First-principles data

the gas-phase dissociative ionization e⁻ + VCp(OH) → V(OH)⁺ + Cp + 2 e⁻ by r²SCAN-D4//ωB97X-D3(BJ) (remark: not checked against measurements) => thermochemical onset at 0 K 11.40 eV
gas-phase dissociative electron attachment e⁻ + NiH(dmamp) → NiH + dmamp⁻, dmamp: 1-dimethylamino-2-methyl-2-propoxo by B2GP-PLYP-D3(BJ)//ωB97X-D3(BJ) (remark: not checked against measurements; spin-contaminated) => thermochemical onset at 0 K 2.20 eV